Simulation summary

crystal, system, theory, Bader charge of Mo (ground state) [e], "Bader charge of Mo (with the core hole, counting its charge) [e]"
clean Mo(110), "surface Mo atom (bonded to 10 Mo, and to O and N of the adsorbate; 0.1 Å above the adsorbate-free surface's top heavy atom) beside intact adsorbed Co(CO)3(NO), coverage 0.89 per nm²", r²SCAN on r²SCAN+rVV10 geometries, 0.46, 0.00